## HCl-dosed α-quartz SiO₂(0001) (9.7 geminal silanols nm⁻², 2.8 HCl nm⁻²), one impact of a neutral 50 eV Ar atom, incident along the normal, on a line that passes 1.88 Å from Cl 2.1 Å above the top and 0.48 Å from H 0.6 Å above the top, slab at 0 K
r2SCAN molecular dynamics results
remark: the total energy wasn't well conserved; one trajectory, not a mean
greatest recoil energy of any of the slab's Si atoms: 3.68 eV
greatest recoil energy of any of the slab's O atoms: 17.68 eV
greatest recoil energy of any of the slab's H atoms: 4.44 eV
greatest recoil energy of any of the slab's Cl atoms: 2.61 eV